First-principles data

At the r²SCAN+rVV10 level, Na8As2Se (C2/m) shows a nearest-neighbour bond length d(Na–Se) of 2.84 Å and a nearest-neighbour bond length d(Na–As) of 2.91 Å.
According to HSE06, NiCr(PO4)2 (P1) has a calculated Eg (direct) of 0.97 eV.
At the r2SCAN level, YSc2SiC (P4/mmm) shows an imaginary part of the dielectric constant due to interband transitions at 3 eV of 15 and an imaginary part of the dielectric constant due to interband transitions at 5 eV of 7.7.
According to HSE06, C16H12I2 (R-3m) has a calculated Eg (direct) of 4.21 eV, a bandgap calculated with spin–orbit coupling (SOC) of 4.04 eV and a calculated minimum direct band gap with spin-orbit coupling of 4.10 eV.
According to HSE06, K5CuAs2 (P63/mmc) has a calculated Eg of 1.00 eV.
At the r2SCAN level, Sr3Ag9Al2 (Immm) shows a L* of 89, an a* (CIELAB colour) of -1, a b* of 2 and a CIE 1976 a,b chroma of 2.
According to r2SCAN, Sr2MnPt4Ga3 (P-4m2) has a highest spin moment in any atom-centred sphere of 4.03 μ_B.
At the r2SCAN level, LaY2Ni4In2 (C2/m) shows a nearest-neighbour spacing d(Ni–Ni) of 2.39 Å, a nearest-neighbour bond length d(Ni–In) of 2.60 Å, a nearest-neighbour bond length d(La–Ni) of 2.76 Å and a nearest-neighbour bond length d(Y–Ni) of 2.87 Å.
According to r²SCAN+rVV10, CsTlRhCl6 (P312) has a size of the spin moment per thallium atom with spin-orbit interaction included of 0.23 μ_B.
According to r2SCAN, Mg14HfBi (P-6m2) has an imaginary part of the dielectric constant due to interband transitions at 0.5 eV of 115, an imaginary part of the dielectric constant due to interband transitions at 0.75 eV of 98, an imaginary part of the dielectric constant due to interband transitions at 1 eV of 57, an imaginary part of the dielectric constant due to interband transitions at 1.25 eV of 51, an imaginary part of the dielectric constant due to interband transitions at 1.5 eV of 37 and an imaginary part of the dielectric constant due to interband transitions at 2 eV of 23.
At the r2SCAN level, Mg2Ag4Ga5 (Immm) shows a spectral position of the reflectivity minimum of 720 nm and a reflectivity at the dip of 71 %.
According to r2SCAN, Ba2Pd2Sn (Fdd2) has a Vzz at the Ba nucleus of -11.2 ×10²¹ V/m², an EFG asymmetry parameter η at the Ba site of 0.50, a magnitude of the Ba quadrupole coupling constant of 63.7 MHz, a frequency of the uppermost Ba NQR line of 33.2 MHz, a Vzz at the Pd nucleus of -12.8 ×10²¹ V/m² and an EFG asymmetry parameter η at the Pd site of 0.62.
According to HSE06, Mg2FeWO6 (P21/c) has a calculated Eg (direct) of 2.34 eV and a bandgap calculated with spin–orbit coupling (SOC) of 2.27 eV.
At the r2SCAN level, CeCuMgS3 (P21/m) shows a magnitude of the Mg quadrupole coupling constant of 2.36 MHz and a frequency of the uppermost Mg NQR line of 0.691 MHz.
According to r²SCAN+rVV10, AgPSe4 (P-1) has an E_above_hull of 83 meV/atom, an E_coh of 2.93 eV atom⁻¹ and a ρ of 4.44 g/cc.
At the r²SCAN + spin-orbit coupling level, CsCl-type RbI shows a spin splitting of the valence band of 0.00 meV, a valence-band spin-splitting strength αv of 0.00 eV Å, a SOC-induced conduction-band spin splitting of 0.00 meV and a CB spin-splitting coefficient α of 0.00 eV Å.
According to r2SCAN, YTa2Ga4 (I4/mmm) has a nearest-neighbour spacing d(Ga–Ga) of 2.62 Å, a nearest-neighbour spacing d(Ta–Ta) of 2.76 Å and a nearest-neighbour bond length d(Y–Ga) of 2.90 Å.
At the r²SCAN+rVV10 level, Pd2IrSe6 (C2/m) shows a formation energy from the elements of -0.34 eV atom⁻¹.
At the r2SCAN level, K3BaAc2O6 (C2/m) shows a Ba 5d projected DOS at the Fermi level (states/eV per Ba atom) of 0.079, an Ac 6d projected DOS at the Fermi level (states/eV per Ac atom) of 0.056, an Ac 5f projected DOS at the Fermi level (states/eV per Ac atom) of 0.12 and an O 2p projected DOS at the Fermi level (states/eV per O atom) of 0.96.
At the r2SCAN level, Ba6Sn2N (P21/c) shows a ratio of bulk modulus to shear modulus of 1.29, a vl of 2.78 km/s, a vt of 1.72 km/s, a mean acoustic wave velocity of 1.89 km/s, a Debye characteristic temperature of 165 K and a minimum lattice thermal conductivity κ_min of 0.30 W/(m K).
At the r²SCAN shifted to the HSE06 gap level, Rb2TlMgF5 (Immm) shows a direct absorption onset at α = 1 μm⁻¹ of 6.12 eV, a calculated absorption onset relative to the band gap of 0.50 eV, a direct absorption onset at α = 10 μm⁻¹ of 6.15 eV, a direct contribution to the absorption coefficient at 589 nm of 0.00 per μm and an ideal solar conversion efficiency of a 0.5 micron thick PV cell without phonon-assisted absorption of 0.0 %.
According to r2SCAN, Y2O2(CO3) (C2/c) has a calculated Eg of 5.03 eV.
According to r²SCAN+U, SrLa3Co2Ti2O12 (C222) has a ρ of 6.27 g/cc.
At the HSE06 level, C4H14F2N2O10P2U2 (P-1) shows a calculated Eg (direct) of 4.49 eV, a bandgap calculated with spin–orbit coupling (SOC) of 4.33 eV and a calculated minimum direct band gap with spin-orbit coupling of 4.35 eV.
According to r2SCAN, CaY3 (P-6m2) has a Drude plasma frequency of 1.70 eV, a root mean square (RMS) electron velocity on the Fermi surface of 2.39 ×10⁵ m/s, a figure of merit ρ0λ of 42.9 ×10⁻¹⁶ Ω m², a minimum unscreened plasma frequency of 0.88 eV, a maximum plasma frequency of 1.99 eV and a product of resistivity and electron mean free path along the most favourable axis of 32.1 ×10⁻¹⁶ Ω m².
According to r²SCAN+U, Ra2MnZrO6 (Fm-3m) has a separation of the two highest valence bands in the VBM spin channel of 0.00 eV.
At the r²SCAN + spin-orbit coupling level, C12H8O2 (P21/c) shows a spin splitting of the valence band of 0.00 meV, a valence-band spin-splitting strength αv of 0.00 eV Å, a SOC-induced conduction-band spin splitting of 0.00 meV and a CB spin-splitting coefficient α of 0.00 eV Å.
At the r2SCAN level, ZrNbW (Imma) shows an imaginary part of the dielectric constant due to interband transitions at 0.5 eV of 83, an imaginary part of the dielectric constant due to interband transitions at 0.75 eV of 58, an imaginary part of the dielectric constant due to interband transitions at 1 eV of 38, an imaginary part of the dielectric constant due to interband transitions at 1.25 eV of 35, an imaginary part of the dielectric constant due to interband transitions at 1.5 eV of 29 and an imaginary part of the dielectric constant due to interband transitions at 2 eV of 34.
According to r2SCAN, La2PdPtSn4 (Amm2) has an imaginary part of the dielectric constant due to interband transitions at 3 eV of 13 and an imaginary part of the dielectric constant due to interband transitions at 5 eV of 8.4.
According to r²SCAN+rVV10 shifted to the HSE06 gap, C2S7Cl6 (P-1) has a static refractive index n(0) of 1.96, an electronic dielectric constant of 3.85, a n(589 nm) of 2.03, an optical birefringence (λ → ∞) of 0.266, a birefringence Δn at 589 nm of 0.319 and a V-number of 21.
According to r²SCAN+U, AgNiCl2F3 (C2/c) has an E_above_hull of 153 meV/atom and a ρ of 4.15 g/cc.
At the r2SCAN level, Sc2Ga2Te (R-3m) shows a magnitude of the Ga quadrupole coupling constant of 2.83 MHz, a frequency of the uppermost Ga NQR line of 1.42 MHz, a Vzz at the Te nucleus of 2.28 ×10²¹ V/m² and an EFG asymmetry parameter η at the Te site of 0.00.